Hf2S3Se3Sn [P3m1, trigonal], biaxial ε∥ = -1.5%, (0001) plane / BEEF-vdW / energy relative to the unstrained cell 5.079 meV/atom / mean in-plane stress, positive in tension -2.067 GPa
Ca2CdS2Se2Zn [C2, monoclinic] / r²SCAN / electron effective mass 0.24 m_e
tetragonal BaO4W, biaxially strained by +3% in the (001) plane, cell otherwise fixed / r²SCAN / calculated band gap 5.23 eV
Al2NiPt [P4/mmm, tetragonal], uniaxial strain ∥ [001]: +0.8% / r²SCAN / lattice constant a 4.043 Å / lattice constant c 3.233 Å / density 9.669 g/cm³ / mean distance to the nearest neighbour 2.588 Å / shortest distance from Pt to its first shell of neighbours 2.588 Å / longest distance from Pt to its first shell of neighbours 3.233 Å
BrNaO6Ra2 [Fm-3m, cubic], biaxial ε∥ = -1.5%, (001) plane / r²SCAN / lowest optical phonon at the zone centre (negative if imaginary) 93.08 cm⁻¹
Sr2LuFeO6 [Fm-3m] / WC (remark: not the ground state) / largest spin moment on one atom 2.311 μB
Hf2NZn [R-3m, rhombohedral], biaxial ε∥ = +2.4%, (0001) plane / r²SCAN / density of states within about 0.2 eV of the Fermi level 0.339 states/eV per atom / mean Fermi velocity 5.076 10⁵ m/s / energy relative to the unstrained cell 15.94 meV/atom / mean in-plane stress, positive in tension 6.922 GPa
Al2As2BiIn [Pm, monoclinic], using the InAl2As2Sb cell parameters / HSE06 / calculated smallest direct gap 0.273 eV
Mo2Se2Te4W [P-6m2, hexagonal], biaxial ε∥ = -4.5%, (0001) plane / r2SCAN+rVV10 / volume 22.9 Å³/atom
GaAl3N2P2 [P3m1] / MACE-MPA-0 (machine-learned potential) / lowest optical phonon at the zone centre (negative if imaginary) 82.38 cm⁻¹
Ge2P2Te5 [P-3m1, trigonal] / r2SCAN+rVV10 (remark: without LO-TO splitting) / highest zone-center phonon 272 cm-1
AuGaS2 [I-42d], on the lattice of AgGaS2 / BEEF-vdW / calculated band gap 0.00 eV
F6MgPb [R-3, rhombohedral], using the CdPbF6 cell parameters / optPBE-vdW / calculated smallest direct gap 2.562 eV
CsScTe2 [C2/c, monoclinic] / GGA-PBEsol (remark: doubtful) / static dielectric constant 9.1
TiPdAl5 [P4/mmm] / BLYP / density of states within about 0.2 eV of the Fermi level 0.498 states/eV per atom
AuNi3Sn2 [P6/mmm, hexagonal], using the Ni3InSn2 cell parameters / WC / density of states within about 0.2 eV of the Fermi level 0.610 states/eV per atom / largest spin moment on one atom 0.000 μB